Calculated properties

We ran DFT-r2SCAN on substitutional Al on the Ga site (next to 3 P and 1 Sb) in In₂Ga₄P₃Sb₃ (space group P3m1) (6.25% Al) and found that its lattice constant a is 4.199 Å, its lattice constant c is 20.71 Å, its mean distance from the doped site to its 4 nearest neighbours is 2.543 Å and its change in volume per atom is 0.021 %.
When Rh2WO6 (space group P42/mnm) is calculated with DFT-r2SCAN, the lattice constant a is 4.619 Å and the lattice constant c is 9.094 Å.
When MnSbTe (space group P2₁/c) is calculated with DFT-PBEsol, the lattice constant a is 6.589 Å, the lattice constant b is 6.455 Å, the lattice constant c is 6.576 Å, the density is 8.062 g/cm³, the mean distance to the nearest neighbour is 2.557 Å and the β of the conventional cell is 116.3 °.
When a (110)-oriented slab of Ag₃Cu (about 8 Å thick ({100} on the underlying cubic axes)) is calculated with DFT-PBEsol, the lattice constant a is 3.990 Å, the lattice constant b is 7.713 Å, the mean distance to the nearest neighbour is 2.655 Å and the height between the outermost atoms is 6.076 Å.
We ran DFT-r2SCAN on substitutional Cd on the Ni site in HfNi₂Si₂ (space group I4/mmm) (1 in 10) and found that its lattice constant a is 3.742 Å, its lattice constant c is 9.831 Å, its mean distance from the doped site to its 4 nearest neighbours is 2.460 Å and its change in volume per atom is 3.197 %.
We ran DFT-r2SCAN on substitutional Sr on the Ba site in BaGe₆ (space group P2₁/m) (1 in 4) and found that its lattice constant a is 4.766 Å, its lattice constant b is 12.45 Å, its lattice constant c is 5.896 Å, its mean distance from the doped site to its 18 nearest neighbours is 3.579 Å and its change in volume per atom is -0.823 %.
We ran DFT-r2SCAN on Ir₃Ge (space group I4/mcm) and found that its lattice constant a is 5.290 Å, its lattice constant c is 8.197 Å, its density is 18.80 g/cm³, its mean distance to the nearest neighbour is 2.523 Å and its mean distance from Ge to its 8 nearest neighbours is 2.564 Å.
We ran DFT-r2SCAN on substitutional Si on the In site in CaYAgIn (space group F4̄3m) (1 in 8) and found that its lattice constant a is 7.409 Å, its mean distance from the doped site to its 8 nearest neighbours is 3.096 Å and its change in volume per atom is -1.453 %.